DFT results

With r²SCAN+rVV10, we obtain for the reaction HfCp2Cl2 → C10H9Cl2Hf* + H* (by C-H scission; HfCp2Cl2 = dichlorobis(cyclopentadienyl)hafnium) at a full inhibitor layer of acetylacetone (enol) (bound by Hacac → C5H7O2* + ½ H2; 2.5 per nm²) on clean (0001) surface of ruthenium (slab cell with a surface area of 1.57 nm²) (remark: an unconfirmed saddle; the inhibitors move aside, over an unknown barrier) a dTS(C–H), reacting atoms of 1.57 Å, a dTS(H–Ru), reacting atoms of 1.64 Å and a dTS(C–Ru), reacting atoms of 2.05 Å.
With transition-state theory on HSE06-D3(BJ)//r²SCAN+rVV10, we obtain for the reaction SiH3Cl(g) → SiH2Cl* + H* (dissociative adsorption) at two neighbouring top atoms (bare Si and bare Si) on otherwise H-covered Si(111) (1.15 nm² cell) (remark: r2SCAN+rVV10 missed its lab check on barriers) a base-10 logarithm of the rate constant (s⁻¹) at 800 °C, with the adsorbed state as the initial state of 11.6 and a base-10 logarithm of the rate constant (s⁻¹) at 1000 °C, with the adsorbed state as the initial state of 11.6.
Calculations on the reaction Hf-O + H2 → Hf-H + H-O of one molecule with one Hf-O bond in amorphous HfSiO4 network (for cleavage of one 1.94 Å bond chosen for its low transition- and final-state energies, with attack on Hf bound to 7 O and the leaving O bridging 2 Hf at 122°) with r²SCAN+rVV10 (remark: a learned potential made the glass; the attacked bond doesn't fully break) yield a computed Γ-point band gap of the cell at the transition state of 5.01 eV and a computed Γ-point band gap of the product supercell of 4.88 eV.
With r²SCAN-D4//ωB97X-D3(BJ), we obtain for the reactant complex of the gas-phase reaction HF + Si(OCH3)(OSiH3)3 → CH3OH + SiF(OSiH3)3 (singlet; second reactant: a molecular model of a methoxy group; surface modeled: silica) (remark: not checked against measurements) a ΔH(298 K) relative to separated reactants of -36.8 kJ/mol.
Calculations on crystalline silicon (Fd-3m) doped to 1.5×10²¹ cm⁻³ with substitutional tellurium (3.12 atomic percent) (without spin-orbit coupling, periodic arrangement of neutral dopant atoms, undoped bulk r2SCAN cell dimensions) with r2SCAN (remark: the same calculation in HSE06 missed its lab check) yield a computed Δ(EC − EV) of the pristine host with the same density n of jellium-compensated electrons of -0.032 eV, an electron optical effective mass (undoped host, same electron concentration, jellium background) of 0.370 m0 and an unscreened ħω_p (undoped host, same electron count, jellium background) of 3.40 eV.
With PW6B95-D3(BJ)//ωB97X-D3(BJ), we obtain for the gas-phase reaction CH3C(O)OH + SiCl(OSiH3)3 → HCl + Si(OSiH3)3(OC(O)(CH3)) (second reactant: a molecular model of a chloride; surface modeled: silica) (remark: not checked against measurements) an enthalpy of reaction at 298 K of -16.5 kJ/mol.
Calculations on a free pair of neutral phosphorus and copper atoms (b = 0 trajectory on the lowest electronic state found, as a function of relative translational energy) with scalar-relativistic PBE0 (remark: not checked against measurements) yield a distance of closest approach at 1 eV of 1.612 Å, a distance of closest approach at 3 eV of 1.524 Å, a distance of closest approach at 10 eV of 1.351 Å, a distance of closest approach at 30 eV of 1.134 Å, a distance of closest approach at 100 eV of 0.884 Å and a distance of closest approach at 300 eV of 0.685 Å.
Calculations on an adlayer of NH2 on Si-terminated CoSi2(111) (1.12 nm² cell) with RPBE//rev-vdW-DF2 (remark: not checked against measurements; the surface itself rearranges; at best metastable in rev-vdW-DF2) yield an average formation energy per adsorbate with respect to NH3 and H2 gases, 13.5 adsorbates/nm² of 0.24 eV.
With transition-state theory on r²SCAN+rVV10, we obtain for Mo(CO)6 adsorbed on a full inhibitor layer of (dimethylamino)dimethyl(octyl)silane (bound by SiMe2(nOct)(NMe2) + H* → SiC10H23* + C2H7N; 2.7 per nm²) on amorphous Al2O3 film surface with an areal OH density of 7.2/nm² (slab cell with a surface area of 1.11 nm²) (remark: not checked against measurements; one patch of a glass that a learned potential made; the slab has a lower form; with estimated vibrations) an activation energy for molecular desorption from the Arrhenius equation at 250 °C of 0.60 eV, a base-10 logarithm of the Arrhenius A factor for non-dissociative desorption in s⁻¹ at 250 °C of 16.4, a base-10 logarithm of the rate constant for desorption of the intact molecule in s⁻¹ at 150 °C of 9.2, a base-10 logarithm of the rate constant for desorption of the intact molecule in s⁻¹ at 250 °C of 10.6 and a base-10 logarithm of the rate constant for desorption of the intact molecule in s⁻¹ at 350 °C of 11.5.
With PBEsol ΔSCF on r²SCAN+rVV10 geometries, we obtain for a C atom (in CH4AlO; bonded to 3 H and Al) of the adsorbed product of the step O-AlMe2* + H2O → O-AlMe(OH)* + CH4 (earlier: AlMe3 monomer binds at O-H and loses Me as CH4) on amorphous InGaZnO4 with 6.9 OH per nm² (coverage 0.86 per nm²) (remark: not checked against measurements; one small patch, and a learned potential made the glass; the surface is metastable, as it has a lower form; the product may have lower forms) a chemical shift of the carbon 1s binding energy relative to carbon bound to 3 H and Al in vapour-phase trimethylaluminium of -1.64 eV.
With r²SCAN+rVV10//rev-vdW-DF2, we obtain for CH4(a) → CH3(a) + H(a) on the Si-terminated (110) face of Mo5Si3 (remark: not checked against measurements) a reaction energy with each species adsorbed separately of -0.37 eV.
With HSE06, we obtain for the •Si≡Si_2O defect in the near-interface region of HfO2/SiO2 on (001)-oriented Si (structural model 2) (bottom interface Si(001)/SiO2, no. 4, 0.6 Å on the Si side) (remark: one site in one model) a total spin magnetic moment (q = -1) of 0.00 μB, a shortest bond distance from the Si atom, to a neighbouring O, charge state -1 of 1.712 Å and an intrinsic atomic orbital charge, Si atom, q = -1 of 0.22 e.